Computed values

| compound | system | method | remark | result |
|---|---|---|---|---|
| amorphous mixed oxide of indium, gallium and zinc in the atomic proportions 1:2:1 | Ga atom (bonded to 4 O at 1.82 to 1.91 Å) (the lower in coupling of 2 such), sample 1, generated by quenching, no defect introduced | HSE06 on r²SCAN geometries | such values missed their lab check; a learned potential made the glass | ⁷¹Ga quadrupole coupling C_Q (eQV_zz/h) 22.0 MHz |
| amorphous In-Ga oxide (In:Ga = 1:1) | Ga atom (bonded to 5 O; 3.61 Å from the defect) at interstitial H (charge -1; as H on metal; nearest metals Ga at 1.6 Å, Ga at 2.0 Å, Ga at 2.8 Å, In at 3.2 Å and In at 3.2 Å) | r2SCAN meta-GGA | such values missed their lab check; a learned potential made the glass; usually not the lowest form at this charge | ⁷¹Ga quadrupole coupling C_Q (eQV_zz/h) 15.8 MHz; EFG tensor asymmetry 0.08 |